Simulation summary

r2SCAN gives a Zr atom (bonded to 5 O at 1.95 to 2.23 Å and 1 N at 2.20 Å; 2.3 Å into the monoclinic ZrO2(010) from the electrode's outer plane) in a stack of monoclinic ZrO2(010) between TiN(001) electrodes (remark: one small model of the interface; the stack has a lower, rebuilt form; the stack's own moments are left out) a q_Bader(Zr) in the ground state of 2.53 e and an electron gain Δn at the core-hole site (bands within ~1 eV of EF) of 0.83.
r2SCAN predicts that the F_O-Ge_Zr complex in monoclinic ZrO2 (charge +1, on the O site with 3 Zr at 2.05 to 2.16 Å, atom: Zr with 6 O at 2.04 to 2.25 Å and 1 F at 2.20 Å, 2.2 Å from the defect) has a Zr Bader charge q (ground state) of 2.68 e and a Bader charge difference Δq of Zr (defective minus pristine crystal) of 0.01 e.
r2SCAN+rVV10 gives isolated Zr atom on a suspended pristine 1T-HfS2 monolayer (at the relaxed adatom position) a Bader charge of Zr of 1.50 e, a m_Hirshfeld(Zr) of 0.81 μB, a net spin magnetization of 2 μB, a minimum Zr–S distance of 2.42 angstrom and a minimum Zr–Hf distance of 3.18 angstrom.
r2SCAN gives the point defect Al_Hf in ZrHfO4 in #7 (ferroelectric orthorhombic phase with alternating (001) planes of Hf and Zr, q = -1) a Bader effective charge of an individual Zr atom at a distance of 4.1 Å from the defect center of 2.66 e.